DFT results

Calculations on antisite nitrogen on the aluminum sublattice (NAl) in AlN (charge +1, spin 1/2, about Cs symmetry, nucleus: Al with 4 N at 1.85 to 1.98 Å, 2.8 Å from the atom with the most spin, mean of 2 alike) with HSE06 (remark: the isotropic part lacks core polarization) yield a ²⁷Al principal hyperfine constant A_ii (smallest in magnitude) of 29.5 MHz, an aluminum-27 A-tensor principal value ranked second by magnitude of 29.9 MHz and a largest-magnitude principal value of the ²⁷Al hyperfine tensor of 39.8 MHz.

With HSE06, we obtain for aluminum incorporated on the silicon sublattice complexed with a nitrogen vacancy (AlSi–VN) in β-Si₃N₄ (charge +1, spin 1/2, on the N site with 3 Si at a mean 1.73 Å, about Cs symmetry, nucleus: Al with 3 N at 1.77 Å, part of the defect, 3.46 Å from the atom with the most spin) (remark: this charge is never the stable one; the isotropic part lacks core polarization) a ²⁷Al principal hyperfine constant A_ii (smallest in magnitude) of 7.90 MHz, an aluminum-27 A-tensor principal value ranked second by magnitude of 8.00 MHz and a largest-magnitude principal value of the ²⁷Al hyperfine tensor of 19.9 MHz.

Calculations on phosphorus incorporated on the oxygen sublattice (PO) in alpha-Al₂O₃ (charge 0, spin 1/2, about C2 symmetry, nucleus: Al with 6 O at 1.86 to 1.97 Å, 4.71 Å from the atom with the most spin, mean of 2 alike) with HSE06 (remark: the isotropic part lacks core polarization) yield a ²⁷Al principal hyperfine constant A_ii (smallest in magnitude) of 9.62 MHz, an aluminum-27 A-tensor principal value ranked second by magnitude of 9.65 MHz and a largest-magnitude principal value of the ²⁷Al hyperfine tensor of 13.5 MHz.

Calculations on Al on Si's site next to interstitial H in Si2N2O in Cmc21 (charge +1, spin 1/2, about C1 symmetry, nucleus: Al with 1 O at 1.68 Å and 3 N at 1.78 to 1.93 Å, part of the defect, 1.88 Å from the atom with the most spin) with HSE06 (remark: the isotropic part lacks core polarization) yield a ²⁷Al principal hyperfine constant A_ii (smallest in magnitude) of -22.0 MHz, an aluminum-27 A-tensor principal value ranked second by magnitude of -23.4 MHz and a largest-magnitude principal value of the ²⁷Al hyperfine tensor of -23.9 MHz.

Calculations on a substitutional aluminum dopant complexed with iron in an interstitial position (Al_Si–Feᵢ) in Si (charge +1, spin 2, about Cs symmetry, nucleus: Al with 4 Si at 2.37 to 2.51 Å and 1 Fe at 2.45 Å, part of the defect, 2.45 Å from the atom with the most spin) with HSE06 (remark: the isotropic part lacks core polarization) yield a ²⁷Al principal hyperfine constant A_ii (smallest in magnitude) of -2.27 MHz, an aluminum-27 A-tensor principal value ranked second by magnitude of -5.59 MHz and a largest-magnitude principal value of the ²⁷Al hyperfine tensor of -8.34 MHz.

With HSE06, we obtain for aluminum incorporated on the silicon sublattice complexed with arsenic incorporated on the silicon sublattice (AlSi–AsSi) in α-quartz SiO₂ in No. 154 (charge -1, spin 1/2, about C1 symmetry, nucleus: Al with 4 O at 1.72 to 1.75 Å, part of the defect, 3.15 Å from the atom with the most spin) (remark: this charge is never the stable one; the isotropic part lacks core polarization) a ²⁷Al principal hyperfine constant A_ii (smallest in magnitude) of -1.20 MHz, an aluminum-27 A-tensor principal value ranked second by magnitude of -1.68 MHz and a largest-magnitude principal value of the ²⁷Al hyperfine tensor of -2.30 MHz.

Calculations on aluminum incorporated on the gallium sublattice complexed with a gallium vacancy (AlGa–VGa) in GaN (charge -1, spin 1, about C1 symmetry, nucleus: Al with 4 N at 1.80 to 1.92 Å, part of the defect, 3.87 Å from the atom with the most spin) with HSE06 (remark: the isotropic part lacks core polarization) yield a ²⁷Al principal hyperfine constant A_ii (smallest in magnitude) of -1.26 MHz, an aluminum-27 A-tensor principal value ranked second by magnitude of -1.82 MHz and a largest-magnitude principal value of the ²⁷Al hyperfine tensor of -1.92 MHz.